First-principles data

formula  symmetry  system  experiment  theory  remark  result
K5AuSb2  R-3m  -  -  HSE  -  mean atomic volume 37.3 A^3/atom
Y3RhAl3Sn2  P-62m  -  -  MS-B86bl  -  density of electronic states g(E) within roughly 0.2 eV on either side of the Fermi level 0.272 states/eV per atom
PbBaI  R-3m  +3% [11-20] uniaxial strain  -  MACE-MPA-0+D3(BJ) (machine-learned potential)  without LO-TO splitting  highest optical phonon frequency at Γ 114 1/cm
Zn3CaSSe3  P3m1  -  -  r2SCAN+D4  -  mean atomic volume 24.2 A^3/atom
Hf2RuRh  P4/mmm  -  -  LDA+SOC  -  density of electronic states g(E) within roughly 0.2 eV on either side of the Fermi level 0.689 states/eV per atom; Fermi velocity averaged over the Fermi surface 4.029 10⁵ m/s
NaAsTe2  R-3m  -  -  mBEEF  -  electron band mass 0.13 m0
Re3Si  Pm-3n  -  -  GGA-PBEsol  -  minimum optical phonon frequency ω_min at the Γ point (imaginary modes negative) -65.82 1/cm
Ti3TaS4Se4  P3m1  keeping the TaMo3S4Se4 lattice  -  DFT-LDA  -  density of electronic states g(E) within roughly 0.4 eV on either side of the Fermi level 0.550 states/eV per atom
InNaSTe  Cc  -  -  r2SCAN+SOC  -  E_f -0.91 eV atom⁻¹
Al2O3 (alumina)  R3m  +3% (0001) biaxial strain, out-of-plane dimension fixed  unstrained Al2O3 (phase not stated): band gap 9.0 eV (approximate)  N12-SX  -  calculated band gap E_g 5.91 eV
CdAg2GeSe2Te2  C2  -0.5% [010] uniaxial strain  -  r²SCAN  -  minimum optical phonon frequency ω_min at the Γ point (imaginary modes negative) 27.97 1/cm
Sn3Si5GeC3  Cm  +1.5% biaxial strain in the (001) plane  -  r2SCAN+D3(BJ)-ATM  -  E_strained − E_unstrained 6.289 meV/atom; average of the two in-plane principal stresses (tension taken as positive) 3.609 GPa